Q: What does DFT-PBE give for AlFe2BiO6 [R3]?
A: The lattice parameter a is 5.259 angstrom, the c lattice constant is 14.14 angstrom, the theoretical density is 6.527 g/cc, the mean nearest-neighbor separation is 1.983 angstrom, the shortest Al–X distance (X in the first shell) is 1.956 angstrom and the distance from aluminum to the furthest atom in its first coordination sphere is 1.967 angstrom.

Q: What does hybrid DFT (HSE06) give for SiGe [P3m1] (+3% biaxial strain in (0001), no Poisson relaxation)?
A: The theoretical bandgap is 0.64 eV.
When Si0.5Ge0.5 (alloy, amorphous) is measured, the optical gap is 1.43 eV (film, hydrogenated a-Si,Ge:H, about 50 at.% Ge, magnetron sputtered, Tauc plot).

Task: estimate the DFT-PBEsol result for SnTi2MnO6 [R3] (+1% biaxial strain parallel to (0001)).
Answer: net magnetization 0.50 μB per atom

Q: What does DFT-PBE give for TiZr2Pb3O9 [Amm2] (-4.5% biaxial strain in (100), no Poisson relaxation)?
A: The strain energy per atom is 54.10 meV/atom and the ⟨σ_∥⟩ (tension positive) is -15.67 GPa.

Task: estimate the MACE-MPA-0 (machine-learned potential) result for TaRuBa2O6 [P4/mmm].
Answer: frequency of the lowest Γ-point optical mode (negative values denote imaginary frequencies) 87.10 1/cm

Q: What does GFN1-xTB (tight binding) give for delta′-Ti2N [I41/amd] (-1.6% biaxial strain parallel to (001))?
A: The strain energy per atom is 4.172 meV/atom and the ⟨σ_∥⟩ (tension positive) is -3.880 GPa.

Q: What does vdW-DF give for C15 Cu2Mg?
A: The electronic DOS in a window of about ±0.2 eV centered on the Fermi energy is 0.399 states/eV per atom.

Q: What does PET-OMat-S (machine-learned potential) give for Fe3Mn3Si2 [P-6m2]?
A: The V/N is 11.3 Å³/atom.

Q: What does SevenNet-0+D3(BJ) (machine-learned potential) give for a 2D sheet of ZrS2 (biaxial in-plane strain ε = +2%) (remark: without LO-TO splitting)?
A: The highest optical phonon frequency at Γ is 315 1/cm.

Q: What does DFT (r2SCAN) give for cubic ZnTe (+2.4% biaxial strain parallel to (001))?
A: The theoretical bandgap is 1.61 eV.
When unstrained ZnTe (F-43m) is measured, the band gap is 2.26 eV (bulk).

Task: estimate the DFT-PBEsol result for MoTi2HfO8 [Cmmm].
Answer: enthalpy of formation -2.92 eV per atom

Q: What does DFT-PBE give for antiperovskite PdFe3N (-1.2% biaxial strain parallel to (001))?
A: The theoretical density is 8.447 g/cc, the mean nearest-neighbor separation is 2.072 angstrom, the shortest N–X distance (X in the first shell) is 1.906 angstrom, the distance from nitrogen to the furthest atom in its first coordination sphere is 1.948 angstrom and the out-of-plane strain ε_⊥ for the (001) orientation is 0.974 %.